Calculated properties

Within r²SCAN+rVV10, a free-standing (101) slab of monoclinic (P21/c) HfO2 with 3 cation layers (unpassivated) (remark: not checked against measurements; the film left that phase as it relaxed, and what it became depends on the search) is found to have a mean bond distance from surface O to its 4 nearest-neighbor cations of 2.25 angstrom and an average Bader charge of 4-fold coordinated surface O of -1.39 e.
a free-standing (001) film of 2 cation layers cut from antipolar orthorhombic (Pbca) ZrO2 (indexed on a 10.1 × 5.3 × 5.1 Å cell, bare) was studied in r²SCAN+rVV10 (remark: not checked against measurements; the film left that phase as it relaxed, and what it became depends on the search), where its mean bond distance from surface O to its 4 nearest-neighbor cations equals 2.20 angstrom and its average Bader charge of 4-fold coordinated surface O equals -1.38 e.